Within HISS, a vacant O site with 2 N occupying 2 adjacent O sites, near the amorphous Al2O3/amorphous InGaZnO4 interface (a-Al2O3 side of interface 1, d = 0.6 Å) (remark: one site in one model; a lower structure may be missing; a nearby site is lower; a lower state of another sort isn't counted; the defect moves or rebonds away from this site; includes a wider rearrangement of the stack; not checked against measurements) is found to have a passivation reaction energy (exothermic negative), chemical potentials from N2 and O2 molecules, Fermi level at midgap of amorphous InGaZnO4 of 8.77 eV.
a vacant O site with 2 N occupying 2 adjacent O sites, near the amorphous SiO2/amorphous InGaZnO4 interface (a-InGaZnO4 side of interface 1, d = 1.3 Å) was studied in HISS (remark: one site in one model; a lower structure may be missing; a nearby site is lower; a lower state of another sort isn't counted; includes a wider rearrangement of the stack; an unsure charge correction; not checked against measurements), where its passivation reaction energy (exothermic negative), chemical potentials from N2 and O2 molecules, Fermi level at midgap of amorphous InGaZnO4 equals 8.65 eV.
a vacant O site with 2 N occupying 2 adjacent O sites, near the amorphous HfO2/amorphous InGaZn4O7 interface (a-HfO2 side of interface 1, d = 0.2 Å) was studied in r2SCAN (remark: one site in one model; the defect moves or rebonds away from this site; a lower structure may be missing; not checked against measurements), where its passivation reaction energy (exothermic negative), chemical potentials from N2 and O2 molecules, Fermi level at midgap of amorphous InGaZn4O7 equals 6.08 eV.
Within r2SCAN, a vacant O site with 2 N occupying 2 adjacent O sites, near the amorphous HfO2/amorphous In3GaZn2O8 interface (a-In3GaZn2O8 side of interface 1, d = 0.5 Å) (remark: one site in one model; a lower structure may be missing; the defect moves or rebonds away from this site; a nearby site is lower; a lower state of another sort isn't counted; not checked against measurements) is found to have a passivation reaction energy (exothermic negative), chemical potentials from N2 and O2 molecules, Fermi level at midgap of amorphous In3GaZn2O8 of 7.13 eV.
Within r2SCAN, a vacant O site with 2 N occupying 2 adjacent O sites, near the amorphous HfO2/amorphous In2O3 interface (a-In2O3 side of interface 1, d = 0.6 Å) (remark: one site in one model; a lower structure may be missing; the defect moves or rebonds away from this site; an unsure charge correction; not checked against measurements) is found to have a passivation reaction energy (exothermic negative), chemical potentials from N2 and O2 molecules, Fermi level at midgap of amorphous In2O3 of 5.77 eV.
a vacant O site with 2 N occupying 2 adjacent O sites, near the amorphous Al2O3/amorphous InGa3Zn2O8 interface (a-Al2O3 side of interface 1, d = 0.7 Å) was studied in HSE06 (remark: one site in one model; a lower structure may be missing; not checked against measurements), where its passivation reaction energy (exothermic negative), chemical potentials from N2 and O2 molecules, Fermi level at midgap of amorphous InGa3Zn2O8 equals 8.58 eV.
Within HSE06, a vacant O site with 2 N occupying 2 adjacent O sites, near the amorphous Al2O3/amorphous InGaZn4O7 interface (a-Al2O3 side of interface 1, d = 0.2 Å) (remark: one site in one model; a nearby site is lower; a lower state of another sort isn't counted; a lower structure may be missing; includes a wider rearrangement of the stack; not checked against measurements) is found to have a passivation reaction energy (exothermic negative), chemical potentials from N2 and O2 molecules, Fermi level at midgap of amorphous InGaZn4O7 of 8.05 eV.